Nb3WMo4 in P4/mmm / PET-MAD-S 1.6 (machine-learned potential) / bulk modulus 167 GPa
Mo3 Nb4 Pt1 in Pmmm, orthorhombic / MACE-MPA-0 (machine-learned potential) / bulk modulus 237 GPa
Ti3B2 in P4/mbm / HISS / calculated band gap 0.00 eV
C2 In2 Ta1 Ti3 in P3m1, trigonal / HSE06 hybrid DFT / density of states within about 0.2 eV of the Fermi level 0.230 states/eV per atom